First-principles data

Within HSE06+D3, ZrHf$_{4}$S$_{10}$ (space group C2/m, #12) is found to have a theoretical band gap of 1.91 eV.
Within HSE06, MoWTaN$_{3}$ (space group P3, #143) is found to have a density of states within about 0.4 eV of the Fermi level of 0.497 states/eV per atom.
Within PET-OMAD-S (machine-learned potential), InMgPd$_{6}$ (space group Cmmm, #65) is found to have a bulk modulus of 153 GPa.
MgBaAsF(100) (space group P4/nmm, #129) (6.5 Å thick film) was studied in N12-SX (remark: doubtful: it includes the strain energy of another functional's geometry), where its surface energy equals 0.83 J/m².
D03 Mg3Y (space group Fm-3m) was studied in HSE06, where its density of states within about 0.4 eV of the Fermi level equals 0.388 states/eV per atom.
A neutral Sn-on-Au antisite in NiAuSn4 (space group P4/mmm) (24-atom cell, from the pure elements) was studied in r2SCAN, where its defect formation energy equals 1.44 eV.
Within HSE06+D3, a sheet of InSbSeTe2 (space group R-3m) (2 layers) is found to have a theoretical smallest direct gap of 1.109 eV.
The (11-20) surface of V3CrAl2C2 (space group P3m1) (5.7 Å film) was studied in PBEsol, where its work function equals 4.03 eV.
Within r2SCAN, Mg$_\text{Fe}$ in D019 SnFe$_{3}$ (site fraction 1/18) is found to have a density of states within about 0.4 eV of the Fermi level of 0.533 states/eV per atom, a spin polarisation near the Fermi level of -39.02 %, a net spin moment of the cell of 45.19 μB and a largest spin moment on one atom of 2.782 μB.
Within HSE06, Ti4AuGaC2 (space group P-6m2) (remark: doubtful: the average over energy may be far from the value at the Fermi level itself, and can even change the other way) is found to have a density of states within about 0.4 eV of the Fermi level of 0.428 states/eV per atom.
AlAu$_{5}$Mn (space group P4/mmm, #123) was studied in PBEsol (remark: doubtful), where its lattice constant a equals 4.150 Å and its mean distance to the nearest neighbour equals 2.656 Å.
AlWTi$_{2}$(110) (space group P4/mmm, #123) (4.6 Å thick film) was studied in optB88-vdW, where its work function equals 4.62 eV.
Sn$_\text{In}$ (site 2 of 4) in In$_{4}$NAs$_{3}$ (space group P2$_{1}$, #4) (site fraction 1/16) was studied in LDA (remark: doubtful: the moment doesn't fit the electron count, so bands are partly filled on this k-mesh), where its net spin moment of the cell equals 0.739 μB and its largest spin moment on one atom equals 0.145 μB.
Within PET-OMat-S (machine-learned potential), Al$_{5}$NiPdSr (space group Imm2, #44) is found to have a volume of 18.4 Å³ per atom.
Within PBEsol+DMFT, Ni$_\text{Cr}$ in Ir$_{7}$Cr (space group Fm$\bar{3}$m, #225) (site fraction 1/4) is found to have a largest lasting moment of a d shell in the paramagnet of 1.053 μB and a largest instantaneous moment of a d shell of 2.328 μB.
Within r2SCAN, SrAg2GeS4 (space group I222) is found to have an energy of formation of -0.91 eV per atom.
Within MS1, the (001) surface of MoNi2 (space group Cmcm) (8.3 Å film) is found to have a work function of 4.94 eV.
Neutral He$_\text{i}$ in AuRbCsP (space group Ama2, #40) (32 atoms/cell) was studied in HSE06, where its theoretical widest gap near the Fermi level equals 1.506 eV and its theoretical gap between filled and empty levels equals 1.506 eV.
Within r2SCAN, GeS$_{2}$(100) (space group Fdd2, #43) (11.9 Å thick film) (remark: doubtful: the cells may differ in a second way, such as a distortion that only some of them made, so their differences needn't come from the stated change) is found to have a surface energy of 0.41 J/m².
CuPdIrTi (space group F$\bar{4}$3m, #216) was studied in HSE06, where its density of states within about 0.4 eV of the Fermi level equals 0.268 states/eV per atom.
Within PBEsol, RhIr$_{3}$Ta$_{12}$ (space group Fm$\bar{3}$, #202) is found to have a density of states within about 0.4 eV of the Fermi level of 0.587 states/eV per atom and an energy of mixing from Ta3Ir and Ta3Rh in the Pm-3n structure of 0.104 meV/atom.
Ni$_{4}$PdCo(11$\bar{2}$0) (space group P3m1, #156) (5.1 Å thick film) was studied in SevenNet-0 (machine-learned potential), where its surface energy equals 1.91 J/m².
Sn$_{2}$NiMg (space group Cmmm, #65) was studied in PBEsol (remark: without LO-TO splitting), where its top optical phonon equals 250 cm⁻¹.
Within PBEsol, SrSn5Te6 (space group C2/m) is found to have an energy of formation of -0.51 eV per atom.